Calculations on A-La$_{2}$O$_{3}$ with DFT-PBE yield an average high-frequency dielectric constant of 4.754. When it is measured, the electronic permittivity is 4 (from refractive index squared).